## amorphous Al2O3 with 7.2 OH per nm², reaction O-H* + Ru(EtCp)2 → O-Ru(EtCp)* + EtCpH (Ru(EtCp)2 = bis(ethylcyclopentadienyl)ruthenium) at a full inhibitor layer of acetylacetone (enol) (bound by Hacac + OH* → C5H7O2* + H2O; 3.6 per nm²), 1.11 nm² cell
ωB97M-V//r2SCAN+rVV10 results
remark: not checked against measurements; from a constrained structure, not a true saddle; one patch of a glass that a learned potential made; the slab has a lower form
transition-state energy relative to the separated reactants: 3.98 eV
ΔE_TS = E_TS(with inhibitor) − E_TS(without inhibitor), best site on each surface: 2.95 eV

## amorphous SiO2 surface bearing 4.1 OH groups per nm², reaction [C5H13O2Si]* + Ru(tmm)(CO)3 → [C5H13O2Si]Ru(tmm)(CO)2* + CO (Ru(tmm)(CO)3 = tricarbonyl(trimethylenemethane)ruthenium) at a full inhibitor layer of trimethoxy(propyl)silane (bound by Si(nPr)(OMe)3 + H* → SiC5H13O2* + CH4O; 2.8 per nm²), A = 1.45 nm² per cell
optB88-vdW//r2SCAN+rVV10 results
remark: not checked against measurements; an unconfirmed saddle; one patch of a glass that a learned potential made; the slab has a lower form
transition-state energy relative to the separated reactants: 1.03 eV
reaction barrier from the adsorbed state: 1.65 eV

## bare ruthenium(0001), reaction [C6H6N]* + Hf(MeCp)2Me(OMe) → Me* + [C6H6N]Hf(MeCp)2(OMe)* (Hf(MeCp)2Me(OMe) = methoxo(methyl)bis(methylcyclopentadienyl)hafnium) at a full inhibitor layer of aniline (bound by aniline → C6H6N* + ½ H2; 1.9 per nm²), A = 1.57 nm² per cell
optB88-vdW//r2SCAN+rVV10 results
remark: not checked against measurements
transition-state energy relative to the separated reactants: -0.43 eV
reaction barrier from the adsorbed state: 0.78 eV
adsorbed-product state energy with respect to the isolated reactants: -1.55 eV

## bare tungsten(110), reaction Ru(EtCp)2 → C14H17Ru* + H* (by C-H scission; Ru(EtCp)2 = bis(ethylcyclopentadienyl)ruthenium) at a full inhibitor layer of butanethiol (bound by BuSH → C4H9* + S* + ½ H2; 2.7 per nm²), A = 1.48 nm² per cell
optB88-vdW//r2SCAN+rVV10 results
remark: not checked against measurements; an unconfirmed saddle; the inhibitors move aside, over an unknown barrier
transition-state energy relative to the separated reactants: 0.45 eV
reaction barrier from the adsorbed state: 1.57 eV
ΔE_TS = E_TS(with inhibitor) − E_TS(without inhibitor), best site on each surface: 3.57 eV

## a-Si3N4 slab terminated by NH2 (4.3 nm⁻²) and NH (4.3 nm⁻²), reaction RuO4 → RuO4* (in which the surface's Si-N bond parts) at a full inhibitor layer of benzenethiol (bound by PhSH + NH2* → C6H5S* + NH3; 3.4 per nm²), less one molecule per cell,, A = 1.16 nm² per cell
HSE06-D3(BJ)//r2SCAN+rVV10 results
remark: not checked against measurements; a higher saddle may lie on the way; from a constrained structure, not a true saddle; its edge-sharing tetrahedra may be unusually reactive; one patch of a glass that a learned potential made; the slab has a lower form
transition-state energy relative to the separated reactants: 1.52 eV
reaction barrier from the adsorbed state: 2.07 eV
ΔE_TS = E_TS(with inhibitor) − E_TS(without inhibitor), best site on each surface: 0.96 eV